Calculated properties

r²SCAN+rVV10 predicts that an inhibitor layer of acetic acid (bound by AcOH + OH* → C2H3O2* + H2O) on disordered RuO2 layer on Ru(0001), with 3.8 OH per nm² (a model of ruthenium's native oxide) (1.57 nm² cell) (remark: this method missed its lab check on layers' densities and losses; its electronic state is in doubt; one patch of a glass that a learned potential made; sensitive to the site) has a reaction energy per added molecule (from 1.3 to 1.9 per nm²) of -0.54 eV, a reaction energy per added molecule (from 1.9 to 2.5 per nm²) of -0.36 eV and a reaction energy per added molecule (from 2.5 to 3.2 per nm²) of -0.43 eV.
optB88-vdW on rev-vdW-DF2 geometries gives an ordered monolayer of the phosphonic acid C6H7O3P (R-PO(OH)2 → RPO3H* + ½ H2, R = phenyl) on bare (110)-oriented tungsten surface (remark: not checked against measurements; a small difference, which magnifies errors) a reaction energy per added molecule (on going from 3.54 to 4.04 per nm², negative if favourable) of -3.3 eV and a reaction energy per added molecule (on going from 4.04 to 4.72 per nm², negative if favourable) of -4.5 eV.
BEEF-vdW on rev-vdW-DF2 geometries predicts that an ordered monolayer of the phosphonic acid C11H25O4P (R-PO(OH)2 → RPO3H* + H*, R = 11-hydroxyundecyl, H* on a surface anion) on bare monoclinic WO3(001) (remark: not checked against measurements; a small difference, which magnifies errors; at one density or more, protons moved, so the layer isn't quite the equation's product) has a reaction energy per added molecule (on going from 1.84 to 3.69 per nm², negative if favourable) of -1.8 eV.
BEEF-vdW on rev-vdW-DF2 geometries predicts that an ordered monolayer of the thiol C7H8S (R-SH → RS* + ½ H2, R = benzyl) on bare (111)-oriented copper surface (remark: not checked against measurements; without the metal adatoms that real thiolates bind; a small difference, which magnifies errors) has a reaction energy per added molecule (on going from 3.64 to 4.55 per nm², negative if favourable) of -1.4 eV and a reaction energy per added molecule (on going from 4.55 to 5.21 per nm², negative if favourable) of 2.8 eV.
r²SCAN+rVV10 on rev-vdW-DF2 geometries gives an ordered monolayer of the sulfonic acid C8H18O3S (R-SO3H → RSO3* + ½ H2, R = octyl) on bare (0001)-oriented ruthenium surface (remark: not checked against measurements; a small difference, which magnifies errors) a reaction energy per added molecule (on going from 3.17 to 3.97 per nm², negative if favourable) of -3.1 eV and a reaction energy per added molecule (on going from 3.97 to 4.54 per nm², negative if favourable) of -3.2 eV.
r²SCAN+rVV10 on rev-vdW-DF2 geometries gives an ordered monolayer of the carboxylic acid C5H10O2 (R-COOH → RCOO* + ½ H2, R = butyl) on bare Mo(110) (remark: not checked against measurements; a small difference, which magnifies errors; at one density or more, a carboxylate has bent over, and binds through its carbon too) a reaction energy per added molecule (on going from 3.58 to 4.09 per nm², negative if favourable) of -2.1 eV and a reaction energy per added molecule (on going from 4.09 to 4.77 per nm², negative if favourable) of -2.7 eV.
HSE06-D3(BJ)//r²SCAN+rVV10 gives an inhibitor layer of 2,2,6,6-tetramethyl-3,5-heptanedione (enol) (bound by Hthd + OH* → C11H19O2* + H2O) on amorphous SiO2 with 4.1 OH per nm² (1.45 nm² cell) (remark: r2SCAN+rVV10 missed its lab check on layers' densities and losses; one patch of a glass that a learned potential made; the full layer is unfavourable at 200 °C and 100 Pa; the slab has a lower form) a reaction energy per added molecule (from 0.7 to 1.4 per nm²) of 0.16 eV and a reaction energy per added molecule (from 1.4 to 2.1 per nm²) of 1.47 eV.
rev-vdW-DF2 predicts that an ordered monolayer of the amine C4H11N (R-NH2 → RNH2*, R = butyl) on bare monoclinic HfO2(-111) (remark: not checked against measurements; a small difference, which magnifies errors) has a reaction energy per added molecule (on going from 2.29 to 4.58 per nm², negative if favourable) of -1.0 eV.
rev-vdW-DF2 gives an ordered monolayer of the phosphonic acid C8H19O3P (R-PO(OH)2 → RPO3* + H2, R = octyl) on bare (0001)-oriented cobalt surface (remark: not checked against measurements; a small difference, which magnifies errors) a reaction energy per added molecule (on going from 3.17 to 3.81 per nm², negative if favourable) of -0.4 eV and a reaction energy per added molecule (on going from 3.81 to 4.76 per nm², negative if favourable) of -4.0 eV.
RPBE//r²SCAN+rVV10 gives an inhibitor layer of trichloro(propyl)silane (bound by Si(nPr)Cl3 → SiC3H7Cl2* + Cl*) on bare TiN(100) (1.78 nm² cell) (remark: r2SCAN+rVV10 missed its lab check on layers' densities and losses; its electronic state is in doubt) a reaction energy per added molecule (from 0 to 0.6 per nm²) of -0.64 eV, a reaction energy per added molecule (from 0.6 to 1.1 per nm²) of -0.35 eV, a reaction energy per added molecule (from 1.1 to 1.7 per nm²) of -0.07 eV and a reaction energy per added molecule (from 1.7 to 2.2 per nm²) of 0.45 eV.
rev-vdW-DF2//r²SCAN+rVV10 gives an inhibitor layer of 1,2,4-triazole (bound by triazole + OH* → C2H2N3* + H2O) on amorphous Al2O3 with 7.2 OH per nm² (1.11 nm² cell) (remark: r2SCAN+rVV10 missed its lab check on layers' densities and losses; another form might fill its gaps; one patch of a glass that a learned potential made; sensitive to the site; some protons have moved; the slab has a lower form) a reaction energy per added molecule (from 1.8 to 2.7 per nm²) of -0.35 eV and a reaction energy per added molecule (from 2.7 to 3.6 per nm²) of 0.16 eV.
r²SCAN+rVV10 gives an inhibitor layer of pyridine (bound by pyridine → pyridine*) on a-Ta2O5 (4.7 OH/nm²) (1.27 nm² surface unit cell) (remark: this method missed its lab check on layers' densities and losses; one patch of a glass that a learned potential made; the slab has a lower form) a reaction energy per added molecule (from 0 to 0.8 per nm²) of -1.49 eV.
optB88-vdW//r²SCAN+rVV10 predicts that an inhibitor layer of aniline (bound by aniline + OH* → C6H6N* + H2O) on hydroxylated hexagonal La2O3(0001) slab with a surface OH concentration of 10.0 nm⁻² (1.20 nm² surface unit cell) (remark: r2SCAN+rVV10 missed its lab check on layers' densities and losses; sensitive to the site; the full layer is unfavourable at 200 °C and 100 Pa; the slab has a lower form) has a reaction energy per added molecule (from 2.5 to 3.3 per nm²) of 0.60 eV and a reaction energy per added molecule (from 3.3 to 4.2 per nm²) of 1.02 eV.
r²SCAN+rVV10 on rev-vdW-DF2 geometries gives an ordered monolayer of the carboxylic acid C12H24O3 (R-COOH → RCOO* + H*, R = 11-hydroxyundecyl, H* on a surface anion) on uncoated Cu2O(111) substrate (remark: not checked against measurements; a non-stoichiometric surface may be more stable; a small difference, which magnifies errors; at one density or more, not every molecule is bonded to the surface; at one density or more, protons moved, so the layer isn't quite the equation's product; at one density or more, includes a rearrangement of the surface) a reaction energy per added molecule (on going from 3.23 to 4.84 per nm², negative if favourable) of -2.1 eV.
rev-vdW-DF2 predicts that an ordered monolayer of the amine C12H27N (R-NH2 → RNH2*, R = dodecyl) on bare monoclinic ZrO2(-111) (remark: not checked against measurements; a small difference, which magnifies errors) has a reaction energy per added molecule (on going from 2.25 to 4.51 per nm², negative if favourable) of -1.5 eV.
BEEF-vdW on rev-vdW-DF2 geometries predicts that an ordered monolayer of the thiol C8H18S (R-SH → RS* + ½ H2, R = octyl) on bare (111)-oriented rhodium surface (remark: not checked against measurements; a small difference, which magnifies errors) has a reaction energy per added molecule (on going from 4.02 to 4.60 per nm², negative if favourable) of -1.6 eV and a reaction energy per added molecule (on going from 4.60 to 5.36 per nm², negative if favourable) of -2.1 eV.
rev-vdW-DF2 predicts that an ordered monolayer of the carboxylic acid C5H10O2 (R-COOH → RCOO* + ½ H2, R = butyl) on bare (111)-oriented silver surface (remark: not checked against measurements; a small difference, which magnifies errors) has a reaction energy per added molecule (on going from 3.97 to 4.63 per nm², negative if favourable) of 0.1 eV and a reaction energy per added molecule (on going from 4.63 to 5.56 per nm², negative if favourable) of -0.9 eV.
RPBE//r²SCAN+rVV10 gives an inhibitor layer of bis(dimethylamino)dimethylsilane (bound by SiMe2(NMe2)2 → SiC4H12N* + C2H6N*) on bare C54-TiSi2(001) (1.57 nm² cell) (remark: r2SCAN+rVV10 missed its lab check on layers' densities and losses; the slab has a lower form) a reaction energy per added molecule (from 0 to 0.6 per nm²) of -0.32 eV, a reaction energy per added molecule (from 0.6 to 1.3 per nm²) of 0.12 eV and a reaction energy per added molecule (from 1.3 to 1.9 per nm²) of 4.36 eV.
r²SCAN+rVV10 on rev-vdW-DF2 geometries predicts that an ordered monolayer of the phosphonic acid C11H25O3P (R-PO(OH)2 → RPO3H* + H*, R = undecyl, H* on a surface anion) on pristine anatase TiO2(101) (remark: not checked against measurements; a small difference, which magnifies errors) has a reaction energy per added molecule (on going from 2.58 to 3.45 per nm², negative if favourable) of -2.8 eV.